We ran r2SCAN meta-GGA on Si3C [P2_1/m] and found that its mean distance from the Si site to its first shell of neighbours is 2.157 Å.

When Si3Ge8C [Pm] is calculated with DFT-LDA, the mean distance from the Si site to its first shell of neighbours is 2.300 Å.